Calculated properties

1. B1 F4 Rb1 (space group I-42m, tetragonal): r2SCAN magnetic moment 0.00 μB per atom
2. Fe4 Sn1 V3 (space group I4/mmm, tetragonal): r2SCAN magnetic moment 0.57 μB per atom
3. CePt3 (space group Pm-3m): r2SCAN magnetic moment 0.00 μB per atom
4. LaAlO3 (space group I4/mcm): PBE magnetic moment 0.00 μB per atom
5. LaO2 (space group Fm-3m): PBE magnetic moment 0.33 μB per atom
6. Cu2 S4 Se1 (space group P2_1, monoclinic): r2SCAN+rVV10 magnetic moment 0.00 μB per atom
7. LiLuO2 (space group I41/amd): r2SCAN+D3 magnetic moment 0.00 μB per atom
8. K2Hg3Se4 (space group Pbcn): r2SCAN+rVV10 magnetic moment 0.00 μB per atom
9. Cu4 O4 Si1 (space group I-4m2, tetragonal): r2SCAN magnetic moment 0.00 μB per atom
10. Rh1 Si1 Y1 (space group P4/nmm, tetragonal): r2SCAN+rVV10 magnetic moment 0.10 μB per atom
11. As1 Mn1 O8 Y2 (space group I-4m2, tetragonal): r2SCAN+U magnetic moment 0.00 μB per atom
12. Al2CrSe4 (space group P42/mnm): r2SCAN magnetic moment 0.57 μB per atom